DFT results

We ran rigid-ion Morse (force field) on the (010) facet of TiO2-II (film 10.9 angstroms in thickness) and found that its surface energy γ is 1.5 J m-2. As measured, TiO2 (rutile, P42/mnm) has a mean surface energy of 2.2 J/m² (anhydrous surface). We ran DFT-PBEsol on the (0001) surface of hcp Cu (space group P63/mmc) (4.1 Å film) and found that its surface energy γ is 1.6 J m-2. Measurements on Cu (Fm-3m) find a mean surface energy of 1.78 J/m². When the (100) facet of La4BiSb (lanthanum bismuth antimonide) (space group I4mm) (film 4.7 angstroms in thickness) is calculated with DFT-PBE, the surface energy γ is 0.8 J m-2. We ran DFT (LDA) on the (0001) facet of Fe2O3 (iron oxide) (space group R-3c) (film 8.9 angstroms in thickness) (remark: doubtful: it includes the strain energy of another functional's geometry) and found that its surface energy γ is 2.1 J m-2. In the lab, Fe2O3 (haematite, R-3c) shows a mean surface energy of 1.357 J/m² (surface free energy in vacuo).